Calculated properties

1. amorphous In-Zn oxide (In:Zn = 1:5), O atom (neighbours Zn at 1.88 Å (which has 4 O), Zn at 1.92 Å (4 O), In at 2.09 Å (5 O)), defect-free, quenched sample 1, 1 eV broadening, energy scale calibrated to ZnO's measured peak: r2SCAN with a full core hole (remark: such values missed their lab check; a learned potential made the glass) oxygen K-edge XAS onset (0.25 Mb cross-section threshold) 530.97 eV, intensity-weighted mean energy of the O K-edge absorption (528–548 eV) 538.58 eV, O K-edge NEXAFS peak position (1st of 5) 533.7 eV, O K-edge XAS peak position (peak 2 of 5) 536.8 eV, oxygen K-edge NEXAFS peak position (3rd peak out of 5) 541.7 eV, O K-edge NEXAFS peak position (4th of 5) 544.0 eV
2. non-crystalline In-Zn oxide of metal composition In:Zn = 1:3, random O atom, without defects: r2SCAN with a full core hole (remark: such values missed their lab check; a learned potential made the glass) O K-edge XANES onset at 0.25 Mb (mean of the 22 sites with 1 In and 3 Zn nearest neighbours, broadened by 1 eV, energy scale aligned to the measured ZnO peak) 531.92 eV, onset energy E_onset of the O K absorption edge at 0.25 Mb (average of the 9 sites with a first coordination shell of 4 Zn, 1 eV broadening, calibrated against the measured ZnO peak) 532.20 eV, E_centroid (O K-edge XAS, 528–548 eV, 1 eV broadening, calibrated to expt. ZnO peak, avg. of 56 sites) 538.48 eV, O K-edge XANES centroid energy (min. of 56 sites, range 528–548 eV, broadening 1 eV, calibrated to the expt. ZnO peak) 537.93 eV, normalized first moment of the O K-edge XAS over 528–548 eV (1 eV broadening, energy axis aligned to the experimental ZnO peak, highest of 56 sites) 539.09 eV, O K-edge centroid scatter (1σ, 56 sites) 0.23 eV
3. amorphous InGaZnO4 (cooled at 3 K/ps), mean spectrum of 8 random O atoms, defect-free, quenched sample 8, 1 eV broadening, energy scale calibrated to ZnO's measured peak: r2SCAN with a full core hole (remark: such values missed their lab check; a learned potential made the glass) oxygen K-edge XAS onset (0.25 Mb cross-section threshold) 532.02 eV, intensity-weighted mean energy of the O K-edge absorption (528–548 eV) 538.56 eV, E_peak of the O K-edge absorption (single peak) 534.3 eV
4. non-crystalline In-Ga oxide of metal composition In:Ga = 1:1, O atom (neighbours In at 2.05 Å (which has 4 O), In at 2.16 Å (5 O), In at 2.31 Å (6 O), In at 2.35 Å (6 O); 2.18 Å from the defect) at an O vacancy (charge +2; the missing O was bonded to 3 In and 1 Ga; nearest metals In at 2.4 Å, In at 2.4 Å, Ga at 2.5 Å, In at 2.6 Å and Ga at 3.1 Å), 1 eV line broadening, absolute energy scale set by the measured peak of ZnO: LAK with a full core hole on r2SCAN geometries (remark: such values missed their lab check; a learned potential made the glass; includes a lasting rearrangement of the glass) oxygen K-edge XAS onset (0.25 Mb cross-section threshold) 531.45 eV, intensity-weighted mean energy of the O K-edge absorption (528–548 eV) 538.12 eV, O K-edge NEXAFS peak position (1st of 3) 533.0 eV, O K-edge XAS peak position (peak 2 of 3) 537.7 eV, oxygen K-edge NEXAFS peak position (3rd peak out of 3) 542.0 eV
5. non-crystalline In–Ga–Zn oxide with [In]:[Ga]:[Zn] = 3:2:1, O atom (neighbours Ga at 2.09 Å (which has 5 O), In at 2.12 Å (5 O), In at 2.13 Å (6 O), In at 2.24 Å (6 O)), pristine, quenched model 4, 1 eV broadening, energies calibrated against the measured ZnO peak: r2SCAN with a full core hole (remark: such values missed their lab check; a learned potential made the glass) oxygen K-edge XAS onset (0.25 Mb cross-section threshold) 531.87 eV, intensity-weighted mean energy of the O K-edge absorption (528–548 eV) 538.44 eV, O K-edge NEXAFS peak position (1st of 2) 533.5 eV, O K-edge XAS peak position (peak 2 of 2) 539.4 eV
6. amorphous In-Zn oxide (In:Zn = 2:1), O atom (neighbours Zn at 1.97 Å (which has 4 O), Zn at 2.02 Å (5 O), In at 2.13 Å (6 O), In at 2.17 Å (6 O)), defect-free, quenched sample 5, 1 eV broadening, energy scale calibrated to ZnO's measured peak: r2SCAN with half a core hole (remark: such values missed their lab check; a learned potential made the glass) oxygen K-edge XAS onset (0.25 Mb cross-section threshold) 531.99 eV, intensity-weighted mean energy of the O K-edge absorption (528–548 eV) 538.75 eV, O K-edge NEXAFS peak position (1st of 2) 536.5 eV, O K-edge XAS peak position (peak 2 of 2) 541.7 eV
7. non-crystalline Ga-Zn oxide of metal composition Ga:Zn = 1:2, O atom (neighbours Zn at 1.92 Å (which has 4 O), Zn at 1.93 Å (4 O), Zn at 1.95 Å (5 O), Zn at 2.07 Å (5 O)), pristine, quenched model 6, 1 eV broadening, energies calibrated against the measured ZnO peak: r2SCAN with half a core hole (remark: such values missed their lab check; a learned potential made the glass) oxygen K-edge XAS onset (0.25 Mb cross-section threshold) 532.08 eV, intensity-weighted mean energy of the O K-edge absorption (528–548 eV) 539.20 eV, O K-edge NEXAFS peak position (1st of 4) 534.2 eV, O K-edge XAS peak position (peak 2 of 4) 538.2 eV, oxygen K-edge NEXAFS peak position (3rd peak out of 4) 540.2 eV, O K-edge NEXAFS peak position (4th of 4) 543.1 eV
8. amorphous In-Ga-Zn oxide (In:Ga:Zn = 5:1:6), O atom (neighbours Zn at 1.88 Å (which has 3 O), Zn at 1.95 Å (5 O), Zn at 2.03 Å (4 O), In at 2.18 Å (5 O)), defect-free, quenched sample 5, 1 eV broadening, energy scale calibrated to ZnO's measured peak: r2SCAN with half a core hole (remark: such values missed their lab check; a learned potential made the glass) oxygen K-edge XAS onset (0.25 Mb cross-section threshold) 531.26 eV, intensity-weighted mean energy of the O K-edge absorption (528–548 eV) 539.08 eV, O K-edge NEXAFS peak position (1st of 4) 532.6 eV, O K-edge XAS peak position (peak 2 of 4) 536.5 eV, oxygen K-edge NEXAFS peak position (3rd peak out of 4) 539.4 eV, O K-edge NEXAFS peak position (4th of 4) 544.8 eV
9. non-crystalline In-Ga oxide of metal composition In:Ga = 1:2, O atom (neighbours Ga at 1.87 Å (which has 4 O), In at 2.11 Å (5 O), In at 2.19 Å (6 O); 2.53 Å from the defect) at an O vacancy (charge +2; the missing O was bonded to 3 Ga; nearest metals Ga at 1.9 Å, Ga at 2.2 Å, Ga at 2.6 Å, In at 2.8 Å and Ga at 3.1 Å), 1 eV line broadening, absolute energy scale set by the measured peak of ZnO: r2SCAN with a full core hole (remark: such values missed their lab check; a learned potential made the glass; includes a lasting rearrangement of the glass) oxygen K-edge XAS onset (0.25 Mb cross-section threshold) 531.96 eV, intensity-weighted mean energy of the O K-edge absorption (528–548 eV) 538.05 eV, O K-edge NEXAFS peak position (1st of 3) 533.1 eV, O K-edge XAS peak position (peak 2 of 3) 536.3 eV, oxygen K-edge NEXAFS peak position (3rd peak out of 3) 544.7 eV
10. amorphous Ga-Zn oxide (Ga:Zn = 2:1), O atom (neighbours Ga at 1.84 Å (which has 4 O), Ga at 1.87 Å (4 O), Zn at 2.06 Å (2 O); 3.32 Å from the defect) at an O vacancy (charge 0; the missing O was bonded to 2 Ga and 2 Zn; nearest metals Zn at 1.6 Å, Zn at 1.6 Å, Ga at 1.9 Å, Ga at 2.5 Å and Ga at 3.5 Å), 1 eV broadening, energy scale calibrated to ZnO's measured peak: r2SCAN with half a core hole (remark: such values missed their lab check; a learned potential made the glass) oxygen K-edge XAS onset (0.25 Mb cross-section threshold) 532.28 eV, intensity-weighted mean energy of the O K-edge absorption (528–548 eV) 538.87 eV, O K-edge NEXAFS peak position (1st of 3) 534.0 eV, O K-edge XAS peak position (peak 2 of 3) 538.3 eV, oxygen K-edge NEXAFS peak position (3rd peak out of 3) 544.3 eV
11. non-crystalline Ga-Zn oxide of metal composition Ga:Zn = 5:1, O atom (neighbours Ga at 1.82 Å (which has 4 O), Ga at 1.87 Å (4 O), Zn at 2.26 Å (5 O)), sample from quench run 4, no defects, structurally rearranged to lower energy, line broadening of 1 eV, absolute energy scale set by the measured peak of ZnO: r2SCAN with half a core hole (remark: such values missed their lab check; a learned potential made the glass) oxygen K-edge XAS onset (0.25 Mb cross-section threshold) 532.37 eV, intensity-weighted mean energy of the O K-edge absorption (528–548 eV) 538.80 eV, O K-edge NEXAFS peak position (1st of 3) 535.0 eV, O K-edge XAS peak position (peak 2 of 3) 537.4 eV, oxygen K-edge NEXAFS peak position (3rd peak out of 3) 545.9 eV
12. non-crystalline In-Ga oxide of metal composition In:Ga = 1:5, O atom (neighbours Ga at 1.88 Å (which has 5 O), Ga at 2.01 Å (5 O), In at 2.23 Å (5 O), In at 2.65 Å (6 O)), pristine, quenched model 5, 1 eV broadening, energies calibrated against the measured ZnO peak: r2SCAN with half a core hole (remark: such values missed their lab check; a learned potential made the glass) oxygen K-edge XAS onset (0.25 Mb cross-section threshold) 531.81 eV, intensity-weighted mean energy of the O K-edge absorption (528–548 eV) 538.85 eV, O K-edge NEXAFS peak position (1st of 3) 534.4 eV, O K-edge XAS peak position (peak 2 of 3) 538.8 eV, oxygen K-edge NEXAFS peak position (3rd peak out of 3) 541.1 eV
13. amorphous In-Zn oxide (In:Zn = 1:2), O atom (neighbours Zn at 1.92 Å (which has 4 O), Zn at 1.95 Å (4 O), In at 2.09 Å (6 O); 3.96 Å from the defect) at an O vacancy (charge 0; the missing O was bonded to 2 In and 2 Zn; nearest metals In at 1.5 Å, Zn at 1.9 Å, In at 2.6 Å, Zn at 3.0 Å and Zn at 3.0 Å), 1 eV broadening, energy scale calibrated to ZnO's measured peak: LAK with a full core hole on r2SCAN geometries (remark: such values missed their lab check; a learned potential made the glass) oxygen K-edge XAS onset (0.25 Mb cross-section threshold) 531.21 eV, intensity-weighted mean energy of the O K-edge absorption (528–548 eV) 538.57 eV, O K-edge NEXAFS peak position (1st of 3) 532.8 eV, O K-edge XAS peak position (peak 2 of 3) 537.5 eV, oxygen K-edge NEXAFS peak position (3rd peak out of 3) 543.8 eV
14. non-crystalline In–Ga–Zn oxide with [In]:[Ga]:[Zn] = 1:2:1, O atom (neighbours Ga at 1.84 Å (which has 4 O), Zn at 2.00 Å (4 O), In at 2.07 Å (6 O)), pristine, quenched model 6, 1 eV broadening, energies calibrated against the measured ZnO peak: r2SCAN with half a core hole (remark: such values missed their lab check; a learned potential made the glass) oxygen K-edge XAS onset (0.25 Mb cross-section threshold) 531.87 eV, intensity-weighted mean energy of the O K-edge absorption (528–548 eV) 538.85 eV, O K-edge NEXAFS peak position (1st of 5) 534.3 eV, O K-edge XAS peak position (peak 2 of 5) 535.8 eV, oxygen K-edge NEXAFS peak position (3rd peak out of 5) 539.8 eV, O K-edge NEXAFS peak position (4th of 5) 542.0 eV
15. amorphous In-Ga-Zn oxide (In:Ga:Zn = 10:1:1), O atom (neighbours In at 2.16 Å (which has 6 O), In at 2.16 Å (6 O), In at 2.18 Å (6 O), In at 2.19 Å (5 O); 3.65 Å from the defect) at an O vacancy (charge +2; the missing O was bonded to 2 In and 1 Ga; nearest metals Ga at 2.1 Å, In at 2.4 Å, In at 2.4 Å, Zn at 2.9 Å and In at 3.5 Å), 1 eV broadening, energy scale calibrated to ZnO's measured peak: r2SCAN with half a core hole (remark: such values missed their lab check; a learned potential made the glass) oxygen K-edge XAS onset (0.25 Mb cross-section threshold) 531.55 eV, intensity-weighted mean energy of the O K-edge absorption (528–548 eV) 538.46 eV, O K-edge NEXAFS peak position (1st of 2) 533.4 eV, O K-edge XAS peak position (peak 2 of 2) 537.0 eV
16. non-crystalline In–Ga–Zn oxide with [In]:[Ga]:[Zn] = 2:3:1, O atom (neighbours Ga at 1.84 Å (which has 4 O), Ga at 1.91 Å (5 O), In at 2.22 Å (5 O); 2.49 Å from the defect) at an O vacancy (charge 0; the missing O was bonded to 1 In and 2 Ga; nearest metals Ga at 1.5 Å, In at 1.9 Å, Ga at 2.4 Å, Ga at 3.3 Å and Ga at 3.7 Å), 1 eV line broadening, absolute energy scale set by the measured peak of ZnO: r2SCAN with half a core hole (remark: such values missed their lab check; a learned potential made the glass) oxygen K-edge XAS onset (0.25 Mb cross-section threshold) 532.05 eV, intensity-weighted mean energy of the O K-edge absorption (528–548 eV) 538.79 eV, O K-edge NEXAFS peak position (1st of 2) 534.3 eV, O K-edge XAS peak position (peak 2 of 2) 539.1 eV